| crystal | theory | C–C distance at the transition state (breaking bond) [Å] | abs(ν_imag) at the TS, rigid slab [cm⁻¹] | net QTAIM charge on the adsorbate in the transition state [e] | ZPE correction to the forward barrier [eV] |
|---|---|---|---|---|---|
| the reaction cyclo[C(CH)CCCHCH]* → cyclo[CCCCHCH]* + CH* on Al-terminated D023-ZrAl3(110) | rev-vdW-DF2 | 2.15 | 336 | -4.19 | -0.08 |
| decomposition of adsorbed CCHCC(O)CH2CH2CC to adsorbed CH2C(O)CCHC and adsorbed CH2CC on the Ir(100) surface | rev-vdW-DF2 | 2.55 | 228 | -1.21 | -0.11 |